First-principles data

the reaction (MeCp)* → cyclo[C(CH2)CHCHCHCH]* + H* on Al/Sc-terminated Al3Sc(111) by optB88-vdW//rev-vdW-DF2 (remark: the same calculation in rev-vdW-DF2 missed its lab check) → energy barrier for the surface reaction from the adsorbed initial state 1.35 eV
one iron atom on an unsupported, defect-free monolayer of 1H-NbS<sub>2</sub> by r2SCAN+rVV10 on rev-vdW-DF2 geometries (remark: this method missed its lab check; noisy, as this method makes the sheet falsely magnetic) → binding energy at the most stable site, relative to the free atom (positive = bound) 4.32 eV, energy at the penetration transition state, referenced to the free atom -1.33 eV
dissociative electron capture by gaseous C<sub>2</sub>HCl<sub>3</sub> to form atomic chlorine and CHClCCl⁻ (a loose cluster of fragments), parent molecule: trichloroethylene by PBE0-D3(BJ)//ωB97X-D3(BJ) (remark: not checked against measurements) → thermodynamic threshold (T = 0 K) 1.13 eV
amorphous multicomponent oxide with In, Ga and Zn cations in a mole ratio of 4:2:3, O atom (neighbours Ga at 1.87 Å (which has 3 O), Zn at 1.97 Å (4 O), Zn at 2.01 Å (4 O), In at 2.44 Å (6 O); 2.86 Å from the defect) at an O vacancy (charge +1; the missing O was bonded to 1 In, 1 Ga and 1 Zn; nearest metals Ga at 1.7 Å, In at 2.3 Å, Zn at 2.4 Å, In at 2.9 Å and Zn at 3.2 Å) by HSE06 on r2SCAN geometries (remark: a learned potential made the glass; it may ionize in a larger cell; this form is never the stable one in HSE06) → local s spin magnetization inside the PAW sphere 0.005 electrons, p-projected spin density integrated over the atomic PAW sphere 0.048 electrons